crystal & space group & system & method & remark & result \\
\hline
ScFeCo & Imma & - & r²SCAN & - & ΔH_f -0.27 eV/atom \\
Ba2LaAlO5(211) surface & I4/mcm & - & r²SCAN & perhaps lowered by a distortion & surface energy σ 0.51 J/m² \\
Co2Rh & I4/mmm & (103) surface & r²SCAN & - & WF 4.83 eV \\
Li4TlBiO6 & P2/c & - & G0W0 from r2SCAN (with r2SCAN's spin-orbit coupling added) & - & calculated G0W0+SOC direct band gap 1.65 eV; calculated difference between the direct and fundamental band gaps (G0W0+SOC) 0.00 eV \\